First-principles data

When wurtzite CuI (uniaxial strain ∥ [0001]: +1.6%, transverse dimensions constant) is calculated with WC, the computed bandgap is 1.10 eV. As measured, unstrained CuI (sphalerite, F-43m) has a band gap of 3.06 eV (298 K).

We ran PBE0 on MgO in Pm-3n, no. 223 (-3% (001) biaxial strain) and found that its computed bandgap is 5.06 eV. Experiment gives unstrained MgO (rock salt, Fm-3m) a band gap of 7.7 eV.

When V3Te4 in P6_3/m, no. 176 is calculated with PBEsol, the computed bandgap is 0.00 eV.

We ran PBEsol on SiO2 in P6_222, no. 180 and found that its computed bandgap is 5.49 eV. In the lab, SiO2 (quartz, P3121) shows a band gap of 9.0 eV (approximate).

We ran PBE+D3 on ordered In0.4Ga0.6As in C2, no. 5 (-1.2% strain applied along the [100] axis) and found that its computed bandgap is 0.00 eV. In the lab, In0.4Ga0.6As (alloy, F-43m) shows a band gap of 0.9 eV (polycrystal, direct, n-type, extrapolated to 0 K, optical absorption).

We ran GFN1-xTB (tight binding) on MoNbS4 in R3m, no. 160 (uniaxial strain ∥ [1-100]: +1.6%, transverse dimensions constant) and found that its computed bandgap is 0.00 eV.

We ran LDA on zinc-blende CdTe in F-43m and found that its computed bandgap is 0.71 eV. Experiment gives CdTe (F-43m) a band gap of 1.5 eV (sphalerite, at Γ).

We ran LDA on W3Ni2Al4 in C222 and found that its computed bandgap is 0.00 eV.

We ran MS2 on Cd2Na5As3 in I4/mmm, no. 139 and found that its computed bandgap is 0.29 eV.

We ran HSE06@PBE on an isolated sheet of Ga6TeSe2S3 (+1.6% uniaxial strain along the shortest lattice vector) and found that its computed bandgap is 2.54 eV.

We ran LDA (VWN) on LiNbO2 in P63/mmc (-2% biaxial strain in the (11-20) plane) and found that its computed bandgap is 1.46 eV.

When Fe3Ni2 in P4/mmm is calculated with WC, the computed bandgap is 0.00 eV.